Calculated properties

When a neutral Ta-on-Nb antisite (site 1 of 2) in Ti4TaNb2Al9 (space group Pmmm) (32-atom cell, from the pure elements) is calculated with PBE (remark: doubtful: it includes the strain energy of another functional's geometry), the energy of formation is 0.15 eV. We ran PET-OMat-S (machine-learned potential) on the point defect V_{In}^{0} in Ga3InN4 (space group P3m1) (32-atom supercell, referenced to the pure elements) and found that its energy of formation is 5.32 eV. When a neutral As interstitial in InGaAs2 (space group P-4m2) (24-atom cell, from the pure elements) is calculated with LDA (remark: doubtful: it includes the strain energy of another functional's geometry), the energy of formation is 2.43 eV. When the point defect V_{Mo}^{0} (site 4 of 4) in Mo4SSe7 (space group P3m1) (36-atom supercell, referenced to the pure elements) is calculated with MACE-MPA-0 (machine-learned potential) (remark: doubtful: it includes the strain energy of another functional's geometry), the energy of formation is 3.76 eV.